{"compound": "HfVGe", "space_group": "I4/mmm, #139", "system": "(001) face", "method": "DFT (r2SCAN)", "E_surf [J/m^2]": 2.03}